## K<sub>2</sub>C<sub>2</sub> (I4<sub>1</sub>/acd, #142), (102) slab
r²SCAN results
surface formation energy: 0.29 J/m^2

## Cr<sub>2</sub>Hf<sub>2</sub>C<sub>3</sub> (C2/m, #12), (201) slab
r²SCAN results
surface formation energy: 2.11 J/m^2

## BiOS (I4/mmm, #139), (102) slab
r2SCAN+rVV10 results
surface formation energy: 0.66 J/m^2

## Ni6NdGe4 (P-6m2), (10-10) surface plane, non-spin-polarized
r²SCAN results
surface formation energy: 1.53 J/m^2

## YGe<sub>2</sub> (Cmmm, #65), (010) slab
PBEsol results
surface formation energy: 0.79 J/m^2

## Ti<sub>6</sub>ON<sub>2</sub> (P4<sub>2</sub>/mnm, #136), (210) slab
r2SCAN+rVV10 results
surface formation energy: 2.50 J/m^2

## FeKF<sub>4</sub> (Cmcm, #63), (010) slab
r2SCAN+U results
surface formation energy: 0.30 J/m^2

## ZnBa<sub>3</sub>ON<sub>2</sub> (P4/mmm, #123), (100) slab
r2SCAN+rVV10 results
surface formation energy: 0.68 J/m^2

## orthorhombic antiperovskite Ca<sub>3</sub>GeO (Pnma, #62), (100) slab
r²SCAN results
surface formation energy: 0.83 J/m^2

## Pd<sub>12</sub>Ca<sub>2</sub>Ge<sub>7</sub> (P-6, #174), (12-31) slab
r²SCAN results
surface formation energy: 1.10 J/m^2

## Ga<sub>7</sub>Cu<sub>8</sub>BiO<sub>16</sub> (C2/m, #12), (130) slab
r²SCAN results
surface formation energy: 0.69 J/m^2

## Hf<sub>5</sub>C<sub>4</sub>O (I4/m, #87), (310) slab
r²SCAN results
surface formation energy: 1.84 J/m^2